Calculated properties

crystal & symmetry & theory & result \\
\hline
K2TiPoS2 & Cmcm & r2SCAN+rVV10 & magnitude of e²qQ/h at the Ti site 26.6 MHz; Ti NQR frequency ν_NQR (highest line) 5.65 MHz; electric field gradient Vzz at Po 12.9 ×10²¹ V/m²; ηQ(Po) 0.27; electric field gradient Vzz at S 1.29 ×10²¹ V/m²; ηQ(S) 0.48 \\
Ac(CN2)F & Cmcm & r2SCAN meta-GGA & magnitude of e²qQ/h at the N site 0.562 MHz; N NQR frequency ν_NQR (highest line) 0.530 MHz; electric field gradient Vzz at F -3.48 ×10²¹ V/m²; ηQ(F) 0.54 \\
LaHBrCl & R3m & r2SCAN+rVV10 & magnitude of e²qQ/h at the H site 0.028 MHz; H NQR frequency ν_NQR (highest line) 0.021 MHz; electric field gradient Vzz at Br 1.98 ×10²¹ V/m²; ηQ(Br) 0.00; magnitude of e²qQ/h at the Br site 14.8 MHz; Br NQR frequency ν_NQR (highest line) 7.39 MHz \\
ZrPd6Zn & P4/mmm & r2SCAN meta-GGA & magnitude of e²qQ/h at the Zn site 0.780 MHz; Zn NQR frequency ν_NQR (highest line) 0.234 MHz \\
CaLa2Sc2In5 & P4/mbm & r2SCAN meta-GGA & magnitude of e²qQ/h at the La site 48.7 MHz; La NQR frequency ν_NQR (highest line) 10.2 MHz; electric field gradient Vzz at Sc -2.43 ×10²¹ V/m²; ηQ(Sc) 0.13; magnitude of e²qQ/h at the Sc site 12.9 MHz; Sc NQR frequency ν_NQR (highest line) 2.76 MHz \\
KHIF & Cm & r2SCAN+rVV10 & magnitude of e²qQ/h at the H site 0.216 MHz; H NQR frequency ν_NQR (highest line) 0.164 MHz; electric field gradient Vzz at I 12.8 ×10²¹ V/m²; ηQ(I) 0.07; magnitude of e²qQ/h at the I site 212 MHz; I NQR frequency ν_NQR (highest line) 63.7 MHz \\
ordered Zr0.5Ti0.5Ni & R-3m & r2SCAN meta-GGA & magnitude of e²qQ/h at the Ti site 46.9 MHz; Ti NQR frequency ν_NQR (highest line) 10.1 MHz; electric field gradient Vzz at Ni 1.72 ×10²¹ V/m²; ηQ(Ni) 0.00; magnitude of e²qQ/h at the Ni site 6.72 MHz; Ni NQR frequency ν_NQR (highest line) 3.36 MHz \\
BaSrRhGa & R3m & r2SCAN+rVV10 & magnitude of e²qQ/h at the Ga site 39.7 MHz; Ga NQR frequency ν_NQR (highest line) 19.8 MHz \\
MnInZrS3 & Cmcm & r2SCAN meta-GGA & magnitude of e²qQ/h at the In site 51.7 MHz; In NQR frequency ν_NQR (highest line) 8.56 MHz; electric field gradient Vzz at Zr 1.89 ×10²¹ V/m²; ηQ(Zr) 0.38; magnitude of e²qQ/h at the Zr site 8.05 MHz; Zr NQR frequency ν_NQR (highest line) 2.35 MHz \\
La2MgCBi & P4/mmm & r2SCAN+rVV10 & magnitude of e²qQ/h at the Bi site 305 MHz; Bi NQR frequency ν_NQR (highest line) 50.9 MHz \\
C13H21BrN2O & P-1 & r2SCAN+rVV10 & magnitude of e²qQ/h at the Br site 21.9 MHz; Br NQR frequency ν_NQR (highest line) 12.4 MHz \\
LaCmO2Br2 & P4mm & r2SCAN+rVV10 & magnitude of e²qQ/h at the O site 0.666 MHz; O NQR frequency ν_NQR (highest line) 0.181 MHz \\